Calculated properties

r²SCAN run on BeAl2SiN4 (space group Pmn21) finished: electronic contribution to the dielectric constant from r2SCAN = 4.23